formula & system & method & remark & preferred charge state for a Fermi level at the Si valence-band edge [e] & thermodynamically stable charge state for E$_F$ at the Si CBM [e] \\
\hline
missing Si atom close to the SiO$_2$/Si(111) heterointerface & 0.7 Å into Si from interface 2, site bonded to 1 O and 3 Si & r2SCAN & one site in one model; shallow levels aren't counted & 0.00 & -1 \\
missing Si atom close to the Si$_3$N$_4$/Si(111) heterointerface & 0.7 Å into Si from interface 1, site bonded to 1 N and 3 Si & r2SCAN & one site in one model; shallow levels aren't counted; a nearby site is lower; a lower state of another sort isn't counted; the defect moves or rebonds away from this site; includes a wider rearrangement of the stack & 2 & -1 \\
N_Si + H near the HfO$_2$/Si(001) interface & 2.1 Å beneath the top (001) surface of Si in contact with HfO$_2$, interface 1 & HISS & one site in one model; shallow levels aren't counted; includes a wider rearrangement of the stack; its depth differs with its charge & 2 & 0.00 \\
H interstitial near the interfaces of ZrO$_2$ on SiO$_2$ on Si(001) & 0.3 Å into a-SiO$_2$ from interface 4, where SiO$_2$ meets the lower (001) face of Si, +1 charge: 1 O neighbour(s), -1 charge: 1 Si neighbour(s) & TASK & one site in one model; shallow levels aren't counted; its depth differs with its charge & 1 & -1 \\
H_i close to the Si(001)–HfSiO$_4$ boundary & 3.7 Å into the Si from interface 1, the upper (001) face of Si against HfSiO$_4$, bonded to 2 Si at charge +1, bonded to 1 Si at charge -1 & HSE06 & one site in one model; shallow levels aren't counted; its depth differs with its charge & 1 & -1 \\